Calculated properties

According to HSE06 on r²SCAN geometries, an In atom (bonded to 5 O; 3.86 Å from the defect) at interstitial H (charge -1; as H on metal; nearest metals In at 1.8 Å, In at 2.0 Å, In at 3.3 Å, Zn at 3.4 Å and Ga at 3.4 Å) in InGaZnO4 in a low-density amorphous state at 5.53 g/cm³ (remark: such values missed their lab check, which had only other elements; a learned potential made the glass; usually not the lowest form at this charge) has a quadrupole coupling C_Q of ¹¹⁵In of -135 MHz.